Simulation summary

Ba4CeMn3O12 (space group R-3m); Boltzmann equation in r2SCAN+U; proportion of κ_lat carried by intermode tunnelling at 300 K calculated with r2SCAN+U 12.06 %; average frequency-normalised phonon broadening at 300 K at the r2SCAN+U level 1.9 %
MnTaO4 (space group P-1); Boltzmann equation in r2SCAN+U; proportion of κ_lat carried by intermode tunnelling at 300 K calculated with r2SCAN+U 4.3 %; average frequency-normalised phonon broadening at 300 K at the r2SCAN+U level 1.6 %
CaNi2F6 (space group P-31m); Boltzmann equation in r2SCAN+U; proportion of κ_lat carried by intermode tunnelling at 300 K calculated with r2SCAN+U 4.92 %; average frequency-normalised phonon broadening at 300 K at the r2SCAN+U level 1.7 %
Zn2Mo3O8 (space group P63mc); Boltzmann equation in r2SCAN+U; proportion of κ_lat carried by intermode tunnelling at 300 K calculated with r2SCAN+U 3.37 %; r2SCAN+U Boltzmann-transport phonon thermal conductivity anisotropy factor (highest/lowest direction) at T = 300 K 1.60; κ_lat along the lowest-conductivity axis (T = 300 K, BTE, r²SCAN+U) 7.12 W m⁻¹ K⁻¹; average frequency-normalised phonon broadening at 300 K at the r2SCAN+U level 1.3 %; average lattice thermal conductivity at 300 K from the Boltzmann transport equation with r2SCAN+U 9.95 W m⁻¹ K⁻¹